With ωB97X-D3(BJ), we obtain for gaseous CHBrI2⁻ (doublet, anion of: bromodiiodomethane) a Hirshfeld spin population on the H atom of 0.02, a Hirshfeld spin population on the Br atom of 0.09, a minimum Hirshfeld atomic spin population ρ_s(I) of 0.10 and a highest Hirshfeld spin population among the iodine atoms of 0.35.

With ωB97X-D3(BJ), we obtain for gaseous CHCl2I⁺ (doublet, cation of: dichloroiodomethane) a Hirshfeld spin population on the H atom of 0.00, a minimum Hirshfeld atomic spin population ρ_s(Cl) of 0.00, a highest Hirshfeld spin population among the chlorine atoms of 0.23 and a Hirshfeld spin population on the I atom of 0.76.

Calculations on gaseous CHCl2Br⁺ (doublet, cation of: bromodichloromethane) with ωB97X-D3(BJ) yield a Hirshfeld spin population on the H atom of 0.00, a minimum Hirshfeld atomic spin population ρ_s(Cl) of -0.01, a highest Hirshfeld spin population among the chlorine atoms of 0.36 and a Hirshfeld spin population on the Br atom of 0.62.